Task: estimate the r²SCAN result for VSnO4 (I41md) (remark: doubtful: the cell and its end members may not have kept one structure).
Answer: mixing energy relative to SnO2 and VO2 in the P42/mnm structure 49.14 meV/atom

Q: What does optB86b-vdW+U give for VSn3O8 (Immm) (remark: doubtful: it includes the strain energy of another functional's geometry)?
A: The mixing energy relative to SnO2 and VO2 in the P42/mnm structure is -22.40 meV/atom.